First-principles data

| Formula | Space group | Case | Functional | Remark | Result |
|---|---|---|---|---|---|
| BaZn(CN$_{2}$)$_{2}$ | Pbca, No. 61 | temp. 300 K | r²SCAN | - | 50% thermal conductivity accumulation frequency 31 cm⁻¹; 90% thermal conductivity accumulation frequency 73 cm⁻¹ |
| h-MnScO$_{3}$ | - | - | r²SCAN+U and HSE06 | - | 11 component of the elastic stiffness tensor in Voigt notation 252 GPa; 12 component of the elastic stiffness tensor in Voigt notation 156 GPa; 13 component of the elastic stiffness tensor in Voigt notation 128 GPa; 33 component of the elastic stiffness tensor in Voigt notation 386 GPa; 44 component of the elastic stiffness tensor in Voigt notation 108 GPa |
| Ba$_{3}$SmInS$_{6}$ | R$\bar{3}$c, No. 167 | temp. 600 K | r²SCAN+rVV10 | - | cubic anharmonic force as a percentage of the harmonic force at classical thermal displacements 26; percent of heat-carrying phonon scattering due to four-phonon processes 7; coherence contribution to lattice thermal conductivity in percent 24 |
| La12Ni6Zn | Im-3 | - | r²SCAN | - | SC gap 0.78 meV; relative width of the superconducting gap distribution 31 %; λ$_{L}$ 130 nm; SC coherence length (ξ) 32 nm; phonon-enhanced Sommerfeld coefficient 80 mJ/(K² mol of formula units); spin-summed Fermi-level DOS 0.85 per eV per atom |
| ordered In$_{0.875}$Al$_{0.125}$As | F$\bar{4}$3m, No. 216 | electrons | r²SCAN + spin-orbit coupling | The undoped crystal's own electrons and holes change the coefficient by 10 μV/K or more up to 10¹⁸ per cm³ at 900 K, and the second set's often at heavier doping and lower temperature too. Those values hang on the gap, and on giving electrons and holes the same relaxation time. r2SCAN usually makes a gap too narrow. HSE06 gives these bands a gap of 0.63 eV | maximum S²σ/τ at room temperature 0.63 ×10¹⁰ W/(m K² s); maximum S²σ/τ at 600 K 1.8 ×10¹⁰ W/(m K² s); maximum S²σ/τ at 900 K 3.5 ×10¹⁰ W/(m K² s) |
| LaScTeO$_{6}$ | P$\bar{3}$1c, No. 163 | temp. 600 K | r²SCAN | - | frequency at 50% cumulative lattice thermal conductivity for 100 nm grains 70 cm⁻¹; frequency at 90% cumulative lattice thermal conductivity for 100 nm grains 312 cm⁻¹ |
| InS | Pnnm | at 300 K | r²SCAN | - | single-grain lattice thermal conductivity κ$_{l}$ (a axis, 100 nm grain) 1.7 W/mK; lattice thermal conductivity κ$_{L}$ of an individual 100 nm crystallite along the b axis 3.1 W/mK; κ$_{L}$ ∥ c (within one 100 nm grain) 4.9 W/mK |
| La$_{2}$PtO$_{4}$ | Cmce, No. 64 | - | r²SCAN + spin-orbit coupling | The undoped crystal's own electrons and holes change the coefficient by 10 μV/K or more up to 10¹⁸ per cm³ at 600 K and up to 10²⁰ at 900 K, and the second set's often at heavier doping and lower temperature too. Those values, of which some even have their sign reversed, hang on the gap, and on giving electrons and holes the same relaxation time. r2SCAN usually makes a gap too narrow. HSE06 gives these bands a gap of 1.76 eV | intrinsic carrier concentration at 600 K 5.5e+17 cm^-3; intrinsic carrier concentration at 900 K 9.4e+18 cm^-3 |
| HfSnS4 | P2/m | - | r²SCAN+rVV10 | - | high-frequency edge of the phonon DOS 346 cm⁻¹; highest longitudinal-optic mode frequency at the Brillouin zone centre 342 cm⁻¹; average phonon frequency ⟨ω⟩ 204 cm⁻¹; Debye temperature Θ$_{D}$ based on the mean phonon frequency ⟨ω⟩ 391 K; largest phonon band gap 0 cm⁻¹; vibrational zero-point energy 37.9 meV atom⁻¹ |
| ordered Ba$_{1.5}$Sr$_{0.5}$Sn | Ibam, No. 72 | temp. 300 K | r²SCAN | - | κ$_{lat}$ (a axis) 0.65 W/mK; lattice thermal conductivity along [010] 0.71 W/mK; lattice thermal conductivity κ$_{l}$ in the c direction 0.74 W/mK |
| TlCr$_{3}$S$_{5}$ | C2/m, No. 12 | temp. 600 K | r²SCAN | - | 50% thermal conductivity accumulation frequency 127 cm⁻¹; 90% thermal conductivity accumulation frequency 208 cm⁻¹ |
| La$_{2}$Pd$_{2}$O$_{5}$ | P4$_{2}$/m, No. 84 | - | r²SCAN | - | average on-site force constant of La 180 N/m; average on-site force constant of Pd 329 N/m; average on-site force constant of O 171 N/m |